compound	system	functional	remark	equivalent sphere diameter below which it is more stable than the rutile (P42/mnm) phase (at that phase's density) [nm]
Wulff-shaped particle of α-PbO2-type (Pbcn) GeO2	water chemical potential of -1.5 eV referenced to the isolated H2O molecule at 0 K, from bulk and surface energies alone	PBEsol on r2SCAN+rVV10 geometries	the same calculation in r2SCAN+rVV10 missed its lab check; rough under about 2 nm	0.56